Formula, Symmetry, System, Theory, Result
La2MgIn9, P-3m1, -, PET-OMAD-S (machine-learned potential), transverse elastic wave velocity in the polycrystal 1.050 km/s; θD from the mean sound velocity 120.9 K
AlSe (aluminum monoselenide), C2/m, "neutral V(Al) defect, selenium-rich, 36 atoms/cell", rev-vdW-DF2, formation energy 1.4 eV